DFT results

Au2AgZn (P4/mmm) | PBEsol (remark: without LO-TO splitting) | highest Γ-point phonon frequency 179 cm-1
ordered Fr3TeSe0.5S0.5 (P3) | r2SCAN+SOC | mean atomic volume 50.2 Å³ per atom
H2AlCl5 (P1) | HSE06+D3 (remark: without LO-TO splitting) | highest Γ-point phonon frequency 2880 cm-1
NiMn (R-3m) | PBEsol | DOS within ~0.2 eV of EF 1.614 states/eV per atom | average Fermi velocity 2.280 10⁵ m/s | spin polarization near the Fermi level -11.29 % | largest on-site spin moment 0.212 μ_B